First-principles data

rhombohedral ScInTe3 [R3m, #160], temperature: 300
functional: r2SCAN+rVV10
lattice thermal conductivity in its best direction at 300 K by the Boltzmann equation in r2SCAN: 5.59 W/(m K)
mean lattice thermal conductivity with one isotope of each element at 300 K by the Boltzmann equation in r2SCAN: 4.22 W/(m K)
share of the heat-carrying phonons' scattering that is by four-phonon collisions at 300 K by the Boltzmann equation in r2SCAN: 11.5 %
free path beyond which half of the heat is carried at 300 K by the Boltzmann equation in r2SCAN: 39.2 nm
lattice thermal conductivity along a at 300 K by the Boltzmann equation in r2SCAN: 5.59 W/(m K)
lattice thermal conductivity along b at 300 K by the Boltzmann equation in r2SCAN: 5.59 W/(m K)